Calculated properties

| compound | symmetry | system | method | result | lab value |
|---|---|---|---|---|---|
| CoNiSi4 | No. 59 | Mn dopant on a Co site (Mn_Co), sublattice concentration 1/4 | GGA-PBE | a 3.805 angstrom; lattice constant b 5.415 angstrom; c lattice constant 7.625 angstrom; ⟨d⟩ from the doped site to its 8 NNs 2.326 angstrom; ΔV_atom/V_atom 0.755 % | - |
| TiWPd2Si4 | No. 123 | - | GGA-PBEsol | a 4.140 angstrom; c lattice constant 6.451 angstrom | - |
| zinc-blende AlAs | F-43m | - | LDA | a 5.636 angstrom; mass density 3.780 g/cc; average nearest-neighbor distance 2.441 angstrom; average distance between As and its 4 nearest neighbours 2.441 angstrom | a = 5.62 Å (zincblende, 298 K), density 3.76 g/cm³ (zincblende, calculated from lattice parameter) |
| BaZrO3 | Cmmm | N substituting for O (site 2 of 2), under +0.8% of biaxial strain in the (110) plane, 16.7% N | GGA-PBE | a 5.978 angstrom; lattice constant b 6.027 angstrom; c lattice constant 4.262 angstrom; ⟨d⟩ from the doped site to its 2 NNs 2.159 angstrom; ΔV_atom/V_atom 0.513 % | - |